DFT results

Compound; Functional; Remark; Electron barrier [eV]; Hole barrier [eV]
VB on α-Ga2O3(11-20); r2SCAN with HSE06 band edges; this method failed its lab check; 1.19; 3.43